compound & space group & theory & remark & effective mass of electrons [m₀] \\
\hline
Au$_{3}$AsS$_{4}$ & Pmn2$_{1}$ & PBEsol & doubtful: the gap is so narrow that the bands may be inverted & 0.60 \\